HSEsol gives cubic MoK$_{3}$Se$_{4}$ (I$\bar{4}$3m) a maximum atom-resolved spin moment of 0.840 μ_B.
LDA+U predicts that trigonal FeCsS$_{2}$O$_{8}$ (P$\bar{3}$) (remark: not the ground state) has a maximum atom-resolved spin moment of 4.382 μ_B.